* Al3Pt2Nb (P4/mmm, tetragonal): PET-OMAD-S (machine-learned potential) lowest optical phonon at the zone centre (negative if imaginary) 57.00 cm⁻¹
* RhZrSc4 (P4/mmm, tetragonal): PET-OMat-S (machine-learned potential) lowest optical phonon at the zone centre (negative if imaginary) 63.39 cm⁻¹